Simulation summary

compound & case & functional & remark & result \\
\hline
4H-silicon carbide & nearest-neighbor $\mathrm{O_{C}}$–$\mathrm{Sc_{Si}}$ pair, on the hexagonal site of C and the quasi-cubic site of Si, net spin 1 μB at charge 0 and 0 μB at charge -1 & HSE06 + one-dimensional multiphonon theory & such values missed their lab check badly, and real capture can be far faster & direct NMP electron capture cross section, 300 K, charge state 0 9.9e-15 cm²; direct NMP electron capture cross section, 150 K, charge state 0 1.6e-14 cm²; direct NMP electron capture cross section, 450 K, charge state 0 7.1e-15 cm²; direct multiphonon electron capture coefficient at 300 K for the defect in charge state 0 1.9e-07 cm³/s; thermal activation energy of σ$_{n}$ near 300 K, electron capture at q = 0 -0.02 eV \\
gallium nitride (GaN) & nearest-neighbor $\mathrm{Mn_{Ga}}$–$\mathrm{S_{N}}$ pair, net spin 3 μB at charge +2 and 4 μB at charge +1 & HSE06 + one-dimensional multiphonon theory & the pair isn't bound at some charges; such values missed their lab check badly, and real capture can be far faster & hole capture cross-section σ$_{p}$ at 300 K via direct multiphonon emission, defect charge q = +1 before capture 1.3e-17 cm²; hole capture cross-section σ$_{p}$ at 150 K via direct multiphonon emission, defect charge q = +1 before capture 2.7e-18 cm²; hole capture cross-section σ$_{p}$ at 450 K via direct multiphonon emission, defect charge q = +1 before capture 2.5e-17 cm²; hole trapping coefficient at 300 K via direct multiphonon emission, trap charge state +1 prior to capture 1.3e-10 cm³/s; activation energy of the hole capture cross section near 300 K for charge state +1 0.05 eV \\